DFT results

compound, space group, system, theory, remark, effective mass of electrons [m₀]
rhombohedral NbTaLi2O6, R-3, at 7.5 gigapascals, GGA-PBE, -, 0.65
monoclinic NbSc2SbO8, Cm, -, r²SCAN+D3(BJ), doubtful, 1.91
BeCdZnSe3, P3m1, -, GGA-PBEsol, -, 0.11
tetragonal BaSrTi2O6 (BST50), P4/mmm, at 3 gigapascals, GGA-PBE, -, 0.58
rhombohedral AlInO3, R3c, -1% equibiaxial strain in (0001), GGA-PBEsol, -, 0.29
Pb2InSbO6, P4/mmm, -, PBEsol+U, -, 0.31
MgCdIn4O8, F-43m, -, GGA-PBEsol, -, 0.20
tetragonal Hf2Ba2N3F3, P-4m2, -, GGA-PBE, -, 0.53